Formula, Space group, Method, Perceptual lightness L*, a* value, "CIELAB b* (+ yellow, − blue)", C* (CIELAB color)
Pb3U, Pm-3m, r²SCAN, 86, 2, 5, 6
Pt2PdYSi2, P-3m1, r²SCAN, 80, 1, 16, 16
Ir2MgSi, Cmcm, r²SCAN, 73, -2, -3, 4
Nb3Mn, Fm-3m, r²SCAN, 86, -2, 9, 9
Y2NiPdAl4, Amm2, r²SCAN, 78, 1, 2, 3
Ga3RhYGe, I4mm, r²SCAN, 79, -3, 1, 3
AlInCu6, Pmm2, r²SCAN, 86, 5, 35, 35
Zn3AgTi2, P4/mmm, r²SCAN, 77, 4, 3, 5
In4IrRuSr2, Amm2, r²SCAN, 78, -1, 7, 7
Ga2AuY2, C2/m, r²SCAN, 74, 4, 7, 8
Bi2Y4PTe, P2/m, r2SCAN+rVV10, 65, 3, -5, 6
Al5Pd4Hf, P4/mmm, r²SCAN, 77, 3, 11, 11
Ba2AgAl, P21/m, r²SCAN, 76, 0.00, 8, 8
Ba3CaSb2O6, P-3m1, r²SCAN, 57, 11, 23, 26
CuNi3Sc2, P63/mmc, r²SCAN, 84, 3, 4, 5
IrV, Cmcm, r²SCAN, 83, -1, 0.00, 1
Ga10NiLa3, Pmmm, r²SCAN, 78, 1, 1, 1
SrPtGaGe2, I-4m2, r²SCAN, 79, 0.00, 2, 2
CaTi2Ir2, I4/mmm, r²SCAN, 71, 0.00, 0.00, 0.00
AgSr2Ge, Fm-3m, r²SCAN, 75, 4, -7, 8
Cr3Ta2Si, R-3m, r²SCAN, 81, 0.00, 2, 2
Zr5SiBi3, P63/mcm, r²SCAN, 77, 1, 5, 5
Ga8Sr3, Immm, r²SCAN, 78, 3, 1, 3
PdSr2Ba, Cmcm, r2SCAN+rVV10, 78, 0.00, 8, 8